- AgCu<sub>4</sub> [#129], (100) surface, 10.8 Å film: PBEsol mean density of states in a window of roughly ±0.2 eV centred on E<sub>F</sub> 0.336 states/eV per atom
- CaScZn<sub>4</sub> [#216], hafnium replacing scandium (Hf<sub>Sc</sub>), 1 in 4: LDA mean density of states in a window of roughly ±0.4 eV centred on E<sub>F</sub> 0.617 states/eV per atom
- Rb<sub>3</sub>WO<sub>3</sub>F<sub>3</sub> [#146], sulfur replacing oxygen (S<sub>O</sub>), 1 in 9: M05-2X calculated widest DOS gap near the Fermi level E<sub>F</sub> 6.914 eV, calculated HOMO-LUMO energy gap ΔE<sub>HL</sub> 6.914 eV
- Fe<sub>6</sub>Ga [#166], (0001) surface, 17.1 Å film: HISS (remark: doubtful: the cells may be in different spin or electronic states, so their differences needn't come from the stated change) work function Φ 3.68 eV
- Ti4SiC2 [Cmcm]: vdW-DF3-opt2 mean density of states in a window of roughly ±0.4 eV centred on E<sub>F</sub> 0.513 states/eV per atom
- Ir<sub>4</sub>Ni [#166], (0001) surface, 10.7 Å film: LDA work function Φ 5.75 eV
- Mo3Ag [Cmmm]: r2SCAN a 3.187 Å, b-axis lattice constant 4.387 Å, c-axis lattice parameter 9.154 Å, calculated density 10.27 g/cm^3, mean NN distance 2.706 Å, minimum nearest-neighbour distance 2.704 Å
- MnIr<sub>2</sub>Co [#123], neutral cobalt vacancy defect (Vac<sub>Co</sub>), 32-atom cell: r2SCAN average outward relaxation of the first-neighbor shell around the defect -0.037 Å, largest atomic shift in the host crystal 0.046 Å
- Mg3NiO4 [Cmmm]: LDA largest local magnetic moment (spin contribution) 1.509 μB
- CaP4 [P21/c], (010) surface, 12.9 Å film: BLYP calculated bandgap 0.80 eV
- Ca2ScSbO6 [P21/c], (010) surface, 11.3 Å film: r2SCAN+D3(BJ)-ATM electron affinity 3.49 eV
- RhPt<sub>2</sub>Zn, (100) film, about 8 Å thick ({110} on the underlying tetragonal axes), with Ni for the outermost Pt: r2SCAN work function Φ 4.64 eV
- thortveitite-type Ca<sub>2</sub>As<sub>2</sub>O<sub>7</sub> [#12], germanium replacing arsenic (Ge<sub>As</sub>), 1 in 6: r2SCAN+D3(BJ) total magnetic moment per cell 1 μB, largest local magnetic moment (spin contribution) 0.689 μB
- CuGaBr<sub>4</sub> [#82]: r2SCAN+rVV10 (remark: doubtful: it relaxed to a cell whose proportions differ from the given one's by over 8%) formation energy from the elements -0.96 eV/atom
- Ti<sub>4</sub>CoCu<sub>3</sub> [#99], magnesium replacing titanium (Mg<sub>Ti</sub>) (site 1 of 3), 1 in 16: PET-OMat-S (machine-learned potential) substitutional energy 1.35 eV
- InGa3AsSb3 [R3m], (11-20) surface, 6.5 Å film: HISS (remark: doubtful: this k-mesh is coarse for a metal) electron affinity 4.47 eV